How well do first-principles methods describe UPd2Sn (Pnma)?

Band gap. Calculations give 0.00 eV with r²SCAN. Measurements give 0 eV (YPd2Si type, a metal, no gap).